Simulation summary

crystal	space group	theory	remark	result	measured
Fm-3m BaO(100) on Cmc21 BaMgF4(010)	-	r2SCAN+rVV10	-	ideal work of separation (W_sep) 0.470 J/m²; shortest interatomic distance across the interface 2.56 Å; interface dipole Δ -0.844 eV	-
TeO₂(101)/AlN(101̄0) stack	-	r2SCAN+rVV10 with HSE06 band edges	-	valence band offset E_v(TeO₂) − E_v(AlN) -0.899 eV; conduction band offset E_c(TeO₂) − E_c(AlN) -2.42 eV	-
Pu2C3-type Y₂C₃	-	DFT-r2SCAN	-	D_calc 5.07 g cm⁻³; energy above the lowest-energy combination of other phases 70 meV atom⁻¹; atomisation energy per atom 6.61 eV atom⁻¹; electronic DOS g(E_F) 0.24 per eV per atom	density = 5.09 g/cm³ (Pu2C3 type, X-ray density; prepared at 70 kbar, 1300 C, X-ray diffraction)
HfO₂(101) (tetragonal zirconia structure)/Ni(001) interface	-	r2SCAN+rVV10	-	film–substrate separation 1.55 Å	-
BaZnF₄(010) covered by BaWO₄(001)	-	r2SCAN+rVV10	-	ideal work of separation (W_sep) 0.513 J/m²; shortest interatomic distance across the interface 2.60 Å; interface dipole Δ 0.269 eV	-
ε-GaSe(0001)/hexagonal Si₃N₄(0001) stack	-	r2SCAN+rVV10 with HSE06 band edges	-	valence band offset E_v(GaSe) − E_v(Si₃N₄) -0.0608 eV; conduction band offset E_c(GaSe) − E_c(Si₃N₄) -4.07 eV	-
RaLaFe2O5	Pmma	r2SCAN+U	-	site magnetic moment (max.) 3.73 μ_B; net magnetization 0.00 T; energetic preference for ferromagnetism over the lowest-lying alternative ordering -144 meV per magnetic atom	-
film of IrO₂(100) on MoO₃(100)	-	r2SCAN+rVV10 with HSE06 band edges	this method failed a lab check: a barrier's change between two metals on one substrate	n-SBH 0.762 eV; p-SBH 2.44 eV	-
monoclinic HfO₂(101̄) covered by Pb(110)	-	r2SCAN+rVV10	this method failed a lab check: work of separation	ideal work of separation (W_sep) 0.672 J/m²	-
P63/mmc MoTe2(0001) on P21/c NdSe2(100)	-	r2SCAN+rVV10 with HSE06 band edges	4f levels left out	valence band offset E_v(MoTe₂) − E_v(NdSe₂) 0.269 eV; conduction band offset E_c(MoTe₂) − E_c(NdSe₂) 1.03 eV	-
Sr₂Ru₃O₁₀(101̄) covered by Pt(100)	-	r2SCAN+rVV10	-	ideal work of separation (W_sep) 2.33 J/m²; shortest interatomic distance across the interface 1.92 Å; work function of Pt minus that of Sr₂Ru₃O₁₀ 0.624 eV	-
Fm-3m TaN(100) on I41/amd HfSiO4(110)	-	r2SCAN+rVV10	-	shortest interatomic distance across the interface 2.12 Å; interface dipole Δ -0.471 eV	-
K2BaCaNb2O8	P-3m1	G0W0 with spin-orbit coupling	-	calculated bandgap 6.72 eV	-
Ca₂Mg₂Hf₃ZrO₁₂	P4₁	DFT-r2SCAN	-	bulk elastic modulus 184 GPa	-
GaAs(110) covered by NaBr(100)	-	r2SCAN+rVV10	-	ideal work of separation (W_sep) 0.187 J/m²; shortest interatomic distance across the interface 2.95 Å; interface dipole Δ -0.546 eV	-
GaP(110)/CuInS₂(110) stack	-	r2SCAN+rVV10 with HSE06 band edges	-	valence band offset E_v(GaP) − E_v(CuInS₂) 0.0502 eV; conduction band offset E_c(GaP) − E_c(CuInS₂) 1.07 eV	-
hexagonal CuAlO₂(101̄0)/Bi₂GeTe₄(0001) stack	-	r2SCAN+rVV10 with HSE06 band edges	-	valence band offset E_v(CuAlO₂) − E_v(Bi₂GeTe₄) -0.946 eV; conduction band offset E_c(CuAlO₂) − E_c(Bi₂GeTe₄) 2.21 eV	-
Ta₂CoB₃	P6/mmm	DFT-r2SCAN	-	mean atomic volume 10.2 Å^3/atom	-
Mg₂Ti₂Cu₂O	I4/mmm	DFT-r2SCAN	-	calculated bandgap 0.00 eV	-
Fm-3m Pt(110) on P-62m NaO(10-10)	-	r2SCAN+rVV10 with HSE06 band edges	this method failed a lab check: a barrier's change between two metals on one substrate	n-SBH 2.82 eV; p-SBH 1.16 eV	-
P63/mmc ZrNi3(10-10) on P63/m Si3N4(10-10)	-	r2SCAN+rVV10	this method failed a lab check: work of separation	ideal work of separation (W_sep) 3.07 J/m²	-
SiGe (90.625% Ge)/Si₀.₀₆₂₅Ge₀.₈₁₂₅Sn₀.₁₂₅, coherently strained to (110)-oriented Ge	-	HSE06+SOC	-	conduction band offset E_c(Si₀.₀₆₂₅Ge₀.₈₁₂₅Sn₀.₁₂₅) − E_c(Si₀.₀₉₃₇₅Ge₀.₉₀₆₂₅) -0.104 eV; valence band offset E_v(Si₀.₀₉₃₇₅Ge₀.₉₀₆₂₅) − E_v(Si₀.₀₆₂₅Ge₀.₈₁₂₅Sn₀.₁₂₅) -0.255 eV; calculated E_g(Si₀.₀₉₃₇₅Ge₀.₉₀₆₂₅) 0.749 eV; calculated E_g(Si₀.₀₆₂₅Ge₀.₈₁₂₅Sn₀.₁₂₅) 0.390 eV	-
trigonal SiO₂(101̄0) covered by Ir(111)	-	r2SCAN+rVV10	-	shortest interatomic distance across the interface 1.98 Å	-
SrS(100)/NbRuSb(110) stack, fit 2	-	r2SCAN+rVV10 with HSE06 band edges	-	valence band offset E_v(SrS) − E_v(NbRuSb) -1.94 eV; conduction band offset E_c(SrS) − E_c(NbRuSb) 0.481 eV	-
Pt₅Se₄(102̄) covered by BaAg₂(011)	-	r2SCAN+rVV10	-	ideal work of separation (W_sep) 1.61 J/m²; shortest interatomic distance across the interface 2.71 Å; work function of BaAg₂ minus that of Pt₅Se₄ -3.00 eV	-
SiH/PtO₂ van der Waals heterostructure	-	r2SCAN+rVV10 with HSE06 band edges	unreliable, as it has next to no gap; this method failed a lab check: barrier for holes	valence band offset E_v(PtO₂) − E_v(SiH) -2.42 eV	-
cubic C(110) covered by tetragonal MoO₂(100)	-	r2SCAN+rVV10	-	shortest interatomic distance across the interface 1.39 Å	-
NaB7C2	P4/mmm	r2SCAN+rVV10	-	bulk elastic modulus 160 GPa	-
MoNiP	P6̄2m	DFT-r2SCAN	-	shear elastic modulus 101 GPa; Young's modulus E 267 GPa	-
RuO₂(110) contact to monolayer Bi₂Te₃	-	r2SCAN+rVV10	-	unrelaxed W_sep 0.539 J/m²; vertical separation d_z at the interface 2.02 Å; contact work function 5.50 eV; vacuum level shift on adding the 2D layer -0.781 eV	-
F-43m ZnS(110) on Pnma YScO3(100)	-	r2SCAN+rVV10	-	ideal work of separation (W_sep) 1.25 J/m²; shortest interatomic distance across the interface 1.98 Å; interface dipole Δ 1.35 eV	-
NaCl(100) covered by YGe(001)	-	r2SCAN+rVV10	this method failed a lab check: work of separation	ideal work of separation (W_sep) 0.386 J/m²	-